Computed values

Formula  Space group  Functional  Result  observed
wolframite-type GaTaO₄  P2/c  DFT (r2SCAN)  net magnetic moment 0.00 μB per atom  -
NbCoSi  Pnma  DFT (r2SCAN)  formation energy -0.69 eV per atom  -
BaRuO₄  I4₁/a  DFT (r2SCAN)  bulk modulus 64 GPa  -
CsBeScSe₃  Cmcm  diffusion Monte Carlo on cohesion (with LDA's fixed nodes, against r2SCAN)  correction by diffusion Monte Carlo to the cohesive energy -0.04 eV per atom  -
BiFeO₄  I4₁md  r2SCAN+U  shear modulus 75 GPa; Young's modulus 197 GPa  -
NiAs-type AuSn(20-21)  -  DFT (r2SCAN)  work function 4.38 eV  -
KInF₄  Cmcm  hybrid DFT (HSE06)  calculated least direct gap 6.77 eV  -
B20 RhSi  P213  DFT (r2SCAN)  density 8.48 g/cm³; energy above competing phases 39 meV/atom; cohesive energy 5.86 eV/atom; states at Fermi level 0.12 per eV per atom  density = 8.5 g/cm³ (B20, X-ray density)
LaGaSe₂  R-3m  r2SCAN+rVV10  volume 29.1 Å³ per atom  -
Ti6Rh7Al16  Fm-3m  DFT (PBEsol)  volume 14.9 Å³ per atom  -
tetragonal Sr₂MgWO₆  -  AFQMC on cohesion (with the RPA's size correction)  cohesive energy by AFQMC 6.03 eV per atom; share of the cohesive energy that comes from correlation 40 %  -
CoGa4Al  I4/mcm  DFT (r2SCAN)  net magnetic moment 0.00 μB per atom  -